First-principles data

CoHg8As7P8 in P1 | r2SCAN+rVV10 | shear modulus μ 12 GPa | E 32 GPa
GaZr4N3 in P63/mmc | PBEsol | incompressibility 197 GPa
Ge6 La5 in Cmmm, No. 65 | r2SCAN (remark: the magnetic order is undecided) | maximum on-site magnetic moment 0.06 μB | net magnetization 0.03 T | magnitude of the spin polarisation P at the Fermi energy 12 % | energy advantage of parallel spin alignment over the best alternative arrangement 1 meV per magnetic atom
Au2 Ge1 Se4 Sr1 in I222, No. 23 | r2SCAN+rVV10 | incompressibility 33 GPa